* BaSr2ZnTe4 (#10): PBEsol lowest optical phonon at the zone centre (negative if imaginary) -60.54 cm⁻¹
* F (#176): LDA lowest optical phonon at the zone centre (negative if imaginary) -117.9 cm⁻¹
* TaO (R-3m): HSE06 lowest optical phonon at the zone centre (negative if imaginary) 200.9 cm⁻¹
* SrPtGa3 (#107), under an applied pressure of 5 GPa: PBEsol lowest optical phonon at the zone centre (negative if imaginary) 76.99 cm⁻¹
* SrRhSn (#129), uniaxially strained by +3% along [110]: rev-vdW-DF2 lowest optical phonon at the zone centre (negative if imaginary) 64.55 cm⁻¹
* CuBC4N4 (#215), (001) plane strained biaxially by -1.6%: PBEsol lowest optical phonon at the zone centre (negative if imaginary) 86.12 cm⁻¹, mean electronic relative permittivity 3.278, long-wavelength refractive index (mean over directions) 1.810, birefringence (extraordinary less ordinary index) 0.034
* Ba2AuP (#225), (111) plane strained biaxially by +1.5%: PBEsol lowest optical phonon at the zone centre (negative if imaginary) 58.14 cm⁻¹
* ordered Cd0.2Hg0.4Zn0.4Se (#44): r²SCAN lowest optical phonon at the zone centre (negative if imaginary) 10.33 cm⁻¹, mean lattice thermal conductivity at 300 K 0.889 W/(m K), mean lattice thermal conductivity at 300 K with a single isotope of each element 0.902 W/(m K)
* MgZrRu4 (#216), +3% biaxial (001) strain at constant perpendicular cell length: r²SCAN lowest optical phonon at the zone centre (negative if imaginary) -61.69 cm⁻¹
* Zr3C2As (#194): PBEsol lowest optical phonon at the zone centre (negative if imaginary) 78.81 cm⁻¹, resistivity from phonons at 300 K (in the basal plane) 33.39 μΩ cm, resistivity from phonons at 300 K (along c) 63.49 μΩ cm, electron-phonon coupling constant λ 0.598, electrons' mean free path at 300 K 4.388 nm
* MgMoN2 (#194), +4.5% biaxial (10-10) strain at constant perpendicular cell length: PET-OMAD-S (machine-learned potential) lowest optical phonon at the zone centre (negative if imaginary) 95.73 cm⁻¹
* ordered RbLi2P0.5Sb0.5 (#25): PBEsol+D4 lowest optical phonon at the zone centre (negative if imaginary) 41.19 cm⁻¹
* MgY2GeN4 (I-42m): r²SCAN lowest optical phonon at the zone centre (negative if imaginary) 167.2 cm⁻¹, mean electronic relative permittivity 5.709, long-wavelength refractive index (mean over directions) 2.389, birefringence (extraordinary less ordinary index) 0.049
* ZnRuGa (#63): PBEsol lowest optical phonon at the zone centre (negative if imaginary) 45.51 cm⁻¹, electron-phonon coupling constant λ 0.540, electrons' mean free path at 300 K 4.080 nm
* A15 V3Ir (Pm-3n), +2.4% biaxial strain in the (111) plane: PBEsol lowest optical phonon at the zone centre (negative if imaginary) 129.0 cm⁻¹
* Li2AlBSe4 (#82): PET-MAD-S 1.6 (machine-learned potential) lowest optical phonon at the zone centre (negative if imaginary) 81.93 cm⁻¹
* Pb3MgPtTe5 (#160): r²SCAN lowest optical phonon at the zone centre (negative if imaginary) 29.56 cm⁻¹
* Sc2Ru3Pt (#166): SevenNet-l3i5 (machine-learned potential) lowest optical phonon at the zone centre (negative if imaginary) 44.22 cm⁻¹
* L12 Ni3Pd: MACE-MPA-0 (machine-learned potential) lowest optical phonon at the zone centre (negative if imaginary) 149.7 cm⁻¹
* BeZn3STe3 (#160): r²SCAN lowest optical phonon at the zone centre (negative if imaginary) 65.20 cm⁻¹, mean electronic relative permittivity 7.116, long-wavelength refractive index (mean over directions) 2.667
* ordered Ca2AuSb0.5P0.5 (#10): r²SCAN lowest optical phonon at the zone centre (negative if imaginary) 37.67 cm⁻¹
* CMo2 (#164), (10-10) plane strained biaxially by +1.5%: PBEsol lowest optical phonon at the zone centre (negative if imaginary) 187.3 cm⁻¹
* RhGe2 (#225), constrained to the RhSn2 lattice: PET-OMAD-S (machine-learned potential) lowest optical phonon at the zone centre (negative if imaginary) 78.52 cm⁻¹
* ordered Mg0.5Zn0.5Se (#156): PBEsol lowest optical phonon at the zone centre (negative if imaginary) 49.43 cm⁻¹, mean electronic relative permittivity 5.978, mean lattice thermal conductivity at 300 K 10.77 W/(m K), lattice thermal conductivity across the c axis at 300 K 11.33 W/(m K), lattice thermal conductivity along the c axis at 300 K 9.651 W/(m K), mean lattice thermal conductivity at 300 K with a single isotope of each element 11.35 W/(m K)
* ordered Mg0.5Cd0.5S0.5Se0.5 (#123): PET-MAD-S 1.6 (machine-learned potential) lowest optical phonon at the zone centre (negative if imaginary) 71.47 cm⁻¹
* Ba2BiSbO6 (R-3): PBEsol lowest optical phonon at the zone centre (negative if imaginary) 18.94 cm⁻¹
* Mg2LaHgP3 (#194): HSE06 lowest optical phonon at the zone centre (negative if imaginary) 23.54 cm⁻¹
* ordered Mg0.25Hg0.75S0.5Te0.5 (#6): r²SCAN lowest optical phonon at the zone centre (negative if imaginary) 12.20 cm⁻¹
* cubic BAs, uniaxial [110] strain of +1.6%, laterally clamped: GFN1-xTB (tight binding) lowest optical phonon at the zone centre (negative if imaginary) 679.8 cm⁻¹
* Hf2WPd (#123): PBEsol lowest optical phonon at the zone centre (negative if imaginary) 94.64 cm⁻¹
* Al5P4As (R3m): PBEsol lowest optical phonon at the zone centre (negative if imaginary) 60.80 cm⁻¹, mean electronic relative permittivity 8.527, mean lattice thermal conductivity at 300 K 43.04 W/(m K), lattice thermal conductivity across the c axis at 300 K 51.95 W/(m K), mean lattice thermal conductivity at 300 K with a single isotope of each element 43.04 W/(m K), long-wavelength refractive index (mean over directions) 2.920
* BaSrAsI (#160): r²SCAN lowest optical phonon at the zone centre (negative if imaginary) 55.49 cm⁻¹